[r2SCAN+rVV10] NbWS4 in Pm, monoclinic: enthalpy of formation = -1.06 eV/atom
[r2SCAN+rVV10] AgCuZnSnTe4 in I-4, tetragonal: enthalpy of formation = -0.24 eV/atom